First-principles data

Q: What does DFT-r2SCAN give for Cd2GeSiAs4 (I-42m)?
A: The mean atomic volume is 24.8 Å3/atom.

Task: estimate the DFT-PBEsol result for tetragonal Cr8 Os1 (I4/mmm, no. 139).
Answer: mean atomic volume 11.5 Å3/atom